First-principles data

Task: estimate the DFT-r2SCAN result for Y3RhAl3Sn2 [P-62m].
Answer: Y 4d partial density of states at the Fermi level per eV per Y atom 0.44, Rh 4d partial density of states at the Fermi level per eV per Rh atom 0.24, Al 3p partial density of states at the Fermi level per eV per Al atom 0.14, Sn 5s partial density of states at the Fermi level per eV per Sn atom 0.008 and Sn 5p partial density of states at the Fermi level per eV per Sn atom 0.091

Q: What does DFT-r2SCAN give for Ti3Fe2Cu [P4/mmm]?
A: The Ti 3d partial density of states at the Fermi level per eV per Ti atom is 0.77, the Fe 3d partial density of states at the Fermi level per eV per Fe atom is 0.50 and the Cu 3d partial density of states at the Fermi level per eV per Cu atom is 0.22.